Computed values

| formula | space group | method | result |
|---|---|---|---|
| monoclinic CaNd<sub>3</sub>Ru<sub>4</sub>O<sub>12</sub> | No. 6 | r²SCAN | D<sub>calc</sub> 7.41 g/cm^3; energy relative to competing phases 35 meV per atom; DOS at the Fermi level 0.35 per eV per atom |
| hexagonal LaIrIn | No. 194 | r²SCAN | formation enthalpy -0.61 eV per atom |
| triclinic HfTi<sub>3</sub>O<sub>8</sub> | No. 2 | G0W0@r²SCAN | bandgap calculated with G0W0 4.05 eV |
| tetragonal Ti<sub>4</sub>O<sub>5</sub> | No. 87 | GGA-PBEsol | volume 9.8 Å3/atom |